DFT results

1. rhombohedral TeO2F2 in R-3c: r2SCAN volume 12 Å3/atom
2. rhombohedral Sc2CaCs2S5 in R3m: r2SCAN+rVV10 volumetric mass density 3.65 g cm⁻³, ΔE vs. competing phases 61 meV atom⁻¹, crystal binding energy relative to isolated atoms 4.81 eV per atom
3. rhombohedral PtMnF6 in R-3: r2SCAN+rVV10 volumetric mass density 5.98 g cm⁻³, ΔE vs. competing phases -4 meV atom⁻¹, crystal binding energy relative to isolated atoms 3.98 eV per atom [experiment: density = 5.64 g/cm³ (LiSbF6 type, powder)]
4. rhombohedral BaSbO3 in R-3: r2SCAN volumetric mass density 6.68 g cm⁻³, crystal binding energy relative to isolated atoms 4.82 eV per atom
5. hexagonal SrLiAs in P-6m2: HSEsol total magnetic moment per atom 0.0 μB per atom
6. CsCuO in Cmcm, gap: HSE06: the Bethe-Salpeter equation (on r2SCAN's bands) BSE binding energy of the lowest singlet exciton 0.608 eV, energy separation from S1 to the first bright excitonic state 17 meV, total oscillator strength f_tot of the first bright exciton 1.46 per nm³, f_osc (first bright exciton, optimal polarization) 4.4 per nm³, singlet–triplet energy gap ΔEST 99.1 meV
7. orthorhombic YLaO2I2 in Pmma: DD-r2SCANH with spin-orbit coupling DD-r²SCANH Eg(min. direct) − Eg(fundamental) 0.00 eV
8. gamma-manganese dioxide in C2/m: the filling of voids (a learned potential's choice of filling) moles of Li atoms taken up per mole of host formula units 0.33